Cu2Co2N [P4/mmm] | DFT-PBE | density of states N(E) averaged over approximately E_F ± 0.4 eV: 0.965 states/eV per atom | spin polarisation near the Fermi level: -77.12 % | largest atomic spin magnetic moment: 1.709 μB
Ta2Nb4C3N3 [Pm], 1 + 1 superlattice | DFT (LDA) | density of states N(E) averaged over approximately E_F ± 0.4 eV: 0.527 states/eV per atom
CoNiSi2Ge2 [R3m], superlattice period 2 + 2 | DFT-PBEsol (remark: doubtful: the average over energy may be far from the value at the Fermi level itself, and can even change the other way) | density of states N(E) averaged over approximately E_F ± 0.4 eV: 0.268 states/eV per atom
HfTiTa2N4 [Pmm2], superlattice period 2 + 2 | DFT-PBE | density of states N(E) averaged over approximately E_F ± 0.4 eV: 0.390 states/eV per atom
Ag2Cu2NiPdSn2 [Pm], superlattice period 2 + 2 | DFT-PBE | density of states N(E) averaged over approximately E_F ± 0.4 eV: 0.447 states/eV per atom
AgAuYTlO4 [P-6m2], superlattice period 2 + 2 | AM05 (remark: doubtful) | density of states N(E) averaged over approximately E_F ± 0.4 eV: 0.104 states/eV per atom
Ni4PtGeSi2 [Pmm2], superlattice period 2 + 2 | DFT-PBE (remark: doubtful: the average over energy may be far from the value at the Fermi level itself, and can even change the other way) | density of states N(E) averaged over approximately E_F ± 0.4 eV: 0.556 states/eV per atom
hexagonal close-packed platinum | DFT-PBEsol | density of states N(E) averaged over approximately E_F ± 0.4 eV: 1.543 states/eV per atom